{"compound": "Nb4 Ta4 V1", "space_group": "I4/mmm", "method": "DFT (r2SCAN)", "⟨V_Bader⟩(Ta) [Å3]": 19.0, "⟨V_Bader⟩(Nb) [Å3]": 17.4, "⟨V_Bader⟩(V) [Å3]": 13.4}